TiN (100) (bare starting surface, added hydrogen coverage 8.4 nm⁻²), recoil ejection of NH3 from the surface, kick along the outward normal to the group NH3 as a whole, which has 1 N-Ti bond to the surface and whose N lies 0.65 Å below the highest atom, 0.71 nm² cell at 0 K | r²SCAN molecular dynamics (remark: not checked against measurements) | estimated outward kinetic energy of the ejected NH3 after a recoil of 1.574 eV: 0.10 eV | estimated outward kinetic energy of the ejected NH3 after a recoil of 2.411 eV: 0.89 eV